Simulation summary

crystal	symmetry	functional	result
NaGd2RuO6	P2_1/c, No. 14	r2SCAN	effective electron mass in the b direction 3.1 m0; m_n* at 21° to the bc-plane normal 3.9 m0
Ag2PbHgCl6	R3	r2SCAN+rVV10	electron mass m* in the basal (ab) plane 1.8 m0; m_e* along c 1.3 m0